With MACE-MPA-0 (machine-learned potential), we obtain for Pd4Pt2ZrHf (P4/mmm) (-1.6% biaxial strain in the (110) plane) an E_strain of 9.011 meV/atom and a direction-averaged in-plane stress σip (positive for tension) of -5.676 GPa.
Calculations on Sc3Ga2Al3P8 (Cmm2) (-0.8% biaxial strain in the (001) plane) with GGA-PBEsol yield an E_strain of 0.787 meV/atom and a direction-averaged in-plane stress σip (positive for tension) of -0.675 GPa.
With GGA-PBEsol, we obtain for Hf5Zn3 (P4/mmm) (-2% biaxial strain in the (001) plane) (remark: doubtful) an E_strain of 3.363 meV/atom.
Calculations on InCs2Cl5 (P4/mmm) (+1% uniaxial strain along [100]) with r²SCAN yield an E_strain of 0.215 meV/atom and a uniaxial stress (tension positive) of 0.186 GPa.
Calculations on Co8Fe (I4/mmm) (-2% uniaxial strain along [100]) with EAM (force field) yield an E_strain of 2.222 meV/atom and a uniaxial stress (tension positive) of -3.811 GPa.
Calculations on Cu2Sb-type MnAlGe (P4/nmm) (-2.25% biaxial strain in the (001) plane, other dimensions held) with SevenNet-l3i5 (machine-learned potential) yield an E_strain of 13.98 meV/atom and a direction-averaged in-plane stress σip (positive for tension) of -6.859 GPa.
With PET-OMat-S (machine-learned potential), we obtain for In3ZnCo8Mn4 (Pm-3m) (-0.5% biaxial strain in the (110) plane) an E_strain of 0.592 meV/atom and a direction-averaged in-plane stress σip (positive for tension) of -1.486 GPa.
With SevenNet-0 (machine-learned potential), we obtain for Ga2Co4TaMg (P4/mmm) (+2.25% uniaxial strain along [110], other dimensions held) an E_strain of 3.894 meV/atom and a uniaxial stress (tension positive) of 4.206 GPa.
Calculations on Sr2SiGeH12 (R-3m) (-1.2% biaxial strain in the (0001) plane) with GGA-PBEsol yield an E_strain of 1.163 meV/atom and a direction-averaged in-plane stress σip (positive for tension) of -1.354 GPa.
Calculations on SO2 (Aea2) (-0.8% uniaxial strain along [100]) with PET-OMat-S+D3(BJ) (machine-learned potential) yield an E_strain of 0.047 meV/atom and a uniaxial stress (tension positive) of -0.106 GPa.
Calculations on GaCuO2 (Pna21) (-2.4% biaxial strain in the (010) plane, other dimensions held) with HSE yield an E_strain of 11.52 meV/atom and a direction-averaged in-plane stress σip (positive for tension) of -6.568 GPa.
With SevenNet-0 (machine-learned potential), we obtain for an isolated sheet of Sn5CdO6 (-1.6% biaxial strain in its plane) an E_strain of 3.689 meV/atom and an avg. in-plane σ2D (tension > 0) of -0.968 N/m.
With PET-OMat-S (machine-learned potential), we obtain for Co2Y2Mg3 (Cmmm) (+2.4% shear strain between [100] and [010]) an E_strain of 1.257 meV/atom and a shear component of the stress tensor of 0.774 GPa.
Calculations on PtSn2TaS8 (P2/m) (+1% biaxial strain in the (001) plane) with rev-vdW-DF2 yield an E_strain of 1.936 meV/atom and a direction-averaged in-plane stress σip (positive for tension) of 1.449 GPa.
Calculations on Ag3NO3Se (R3c) (+1% uniaxial strain along [1-100]) with PET-MAD-S 1.6 (machine-learned potential) yield an E_strain of 0.053 meV/atom and a uniaxial stress (tension positive) of 0.146 GPa.
Calculations on Ag2Ca (Imma) (+1% biaxial strain in the (001) plane) with GGA-PBEsol yield an E_strain of 0.832 meV/atom and a direction-averaged in-plane stress σip (positive for tension) of 0.612 GPa.